First-principles data

r2SCAN run on monoclinic HfO2 (space group P21/c), S on O's site next to W on Hf's site (remark: S_O–W_Hf(+6) may not be converged; the host may rearrange around S_O–W_Hf(+6); a level of S_O–W_Hf may be missing) finished: binding energy (positive if they attract) (S_O(+4) + W_Hf(+2) → S_O–W_Hf(+6)) = -1.34 eV